[HSE] Mg2Hg3Se4Te in Imm2: computed band gap = 0.72 eV
[HSE] W3CrTa4N4 in I4mm, #107, +3% biaxial (001) strain at constant perpendicular cell length: computed band gap = 0.00 eV
[r²SCAN] SnCdAg2Se2Te2 in C2, #5: computed band gap = 0.31 eV
[DD-r²SCANH] ZnHgO2 in R-3m, #166, (10-10) in-plane biaxial strain of -0.8% (remark: doubtful: a label or description may not fit the structure that was computed): computed band gap = 2.77 eV
[r²SCAN] AlV2 in I4/mmm, #139: computed band gap = 0.00 eV
[HSE] 1T-palladium ditelluride, (10-10) in-plane biaxial strain of -1.5%: computed band gap = 0.00 eV; vs expt.: unstrained PdTe2 (C6, P-3m1): band gap 0 eV (a metal, no gap)
[N12-SX] GaAu2Mn in Fm-3m, #225: computed band gap = 0.00 eV
[r²SCAN] W2V6Ti3Ta in R-3m, #166, ordered R-3m structure with 12% unlike-atom pairs: computed band gap = 0.00 eV
[vdW-DF-C09] BiLaO2 in R-3m, #166: computed band gap = 0.00 eV
[HSE] ZnBiSbO in P4/nmm, #129: computed band gap = 0.00 eV
[LAK] MoW9Ta2 in P-3m1, #164, (11-20) in-plane biaxial strain of +1.6%: computed band gap = 0.00 eV
[r²SCAN] Ag6Ni5Mn in Immm, #71: computed band gap = 0.00 eV